First-principles data

1. PbMgS2 in Pmmn, orthorhombic: LDA calculated band-gap energy 1.0 eV
2. Ge3SnSi2N8 in Pm, monoclinic: PBEsol+D3 formation energy referenced to the Pm phases of Ge3Si3N8 and Ge3Sn3N8 42.06 meV per atom
3. Cr2F5 in C2/c, monoclinic, molybdenum replacing chromium (6-fold site), 1-in-8 replacement: r2SCAN calculated largest spacing between adjacent energy levels near the Fermi level 0.369 eV, calculated gap between the highest occupied and lowest unoccupied levels 0.369 eV
4. 3R-CaSi2 in R-3m, rhombohedral, (11-20) facet, 3.8 Å thin film: r2SCAN electronic DOS in a window of about ±0.2 eV centered on the Fermi energy 0.342 states/eV per atom